DFT results

RaMg2S3 [Immm] by PET-MAD-S 1.6 (machine-learned potential) → formation energy from the elements -1.92 eV/atom
Sr2Mg5Ag5 [Pmmm] by LAK (remark: doubtful: it includes the strain energy of another functional's geometry) → formation energy from the elements -0.13 eV/atom